First-principles data

compound  theory  remark  result
amorphous Sb52Te48  r²SCAN with HSE06's shift  a learned potential made the glass; this method failed a lab check: Tauc gap, between like materials  calculated optical band gap (Tauc) 0.433 eV
amorphous Ga₁₉Te₈₁  r²SCAN with HSE06's shift  -  calculated optical band gap (Tauc) 0.869 eV; RI at 1550 nm 3.905
amorphous Ge₆Se₅₇Te₃₇  r²SCAN with HSE06's shift  -  calculated optical band gap (Tauc) 1.022 eV
amorphous Al₀.₆₉Si₀.₂₃La₀.₀₈O₁.₆₁₅  r²SCAN+U with HSE06's shift  a learned potential made the glass  calculated optical band gap (Tauc) 6.022 eV; RI at 633 nm 1.658
amorphous Ge₃₂Sb₃₄Te₃₄  r²SCAN with HSE06's shift  a learned potential made the glass; this method failed a lab check: Tauc gap, between like materials  calculated optical band gap (Tauc) 0.334 eV
amorphous Ge₅Se₃₆Te₅₉  r²SCAN with HSE06's shift  -  calculated optical band gap (Tauc) 0.956 eV; RI at 1550 nm 3.600